Compound & Space group & System & Method & Remark & Density of states within about 0.4 eV of the Fermi energy [states/eV per atom] \\
\hline
NiZr$_2$Si$_2$ & C2/m & indium atom occupying a silicon lattice site (4-fold site), sublattice concentration 1/12 & r²SCAN+rVV10 & doubtful: the average over energy may be far from the value at the Fermi level itself, and can even change the other way & 0.509 \\